Computed values

Within r2SCAN+rVV10, an isolated slab with 8 metal-atom layers built from bulk ferroelectric Pca21 Hf0.5Zr0.5O2 in the (011) orientation (polar axis c, Hf and Zr in alternate planes, with 2 × (F⁻ added on the positive face and O replaced by F on the negative face) per 37 Å² cell, faces named by its polarization as cut) (remark: not checked against measurements; the film left that phase as it relaxed, and what it became depends on the search) is found to have a spacing between cation layers 7 and 8 (counted from the polarization's positive face) of 1.519 Å.
Within r2SCAN+rVV10, an isolated slab with 8 metal-atom layers built from bulk ferroelectric Pca21 ZrO2 in the (101) orientation (polar axis c, with 2 × (O replaced by 2 F) on each face per 37 Å² cell) (remark: not checked against measurements; it may have no barrier to the lower form; only metastable) is found to have a spacing between cation layers 7 and 8 (counted from the polarization's positive face) of 1.833 Å.
an isolated slab with 8 metal-atom layers built from bulk ferroelectric Pca21 HfO2 in the (101) orientation (polar axis c, with 5 H2O taken up on each face per 36 Å² cell) was studied in r2SCAN+rVV10 (remark: not checked against measurements; it may have no barrier to the lower form; only metastable), where its spacing between cation layers 7 and 8 (counted from the polarization's positive face) equals 1.860 Å.
a (210) slab in vacuum with 16 cation layers cleaved from bulk rock-salt MgO (space group Fm-3m) (2×1 cell, with 2 HF taken up on each face per 39 Å² cell) was studied in r2SCAN+rVV10 (remark: not checked against measurements), where its spacing between cation layers 7 and 8 (counted from the surface, mean of both faces) equals 0.931 Å and its spacing between cation layers 8 and 9 (counted from the surface, mean of both faces) equals 0.941 Å.
Within r2SCAN+rVV10, a freestanding (001)-oriented rutile TiO2 (P42/mnm) film 10 cation layers thick (at +2% biaxial strain, bare) (remark: not checked against measurements) is found to have a spacing between cation layers 7 and 8 (counted from the face with the higher vacuum level) of 1.032 Å, a spacing between cation layers 8 and 9 (counted from the face with the higher vacuum level) of 2.039 Å and a spacing between cation layers 9 and 10 (counted from the face with the higher vacuum level) of 0.805 Å.